{"compound": "tetragonal niobium dioxide", "space_group": "P4_2/mnm", "system": "keeping the TiO2 lattice", "method": "PBEsol", "mean distance to the nearest neighbour [Å]": 1.922, "mean distance from the Nb site to its 6 nearest neighbours [Å]": 1.961}
{"compound": "Sn2Zn3As2O2", "space_group": "I4/mmm", "method": "PBEsol", "volume [Å³/atom]": 16.5}